Computed values

[BEEF-vdW] cubic elpasolite MnKCs₂F₆: calculated band gap = 0.48 eV
[r²SCANh] Ga₃SmK₃B₁₂S₁₂I (P6₃22) (remark: 4f levels left out): calculated band gap = 3.39 eV; vs lab value: optical gap = 2.35 eV (diffuse reflectance)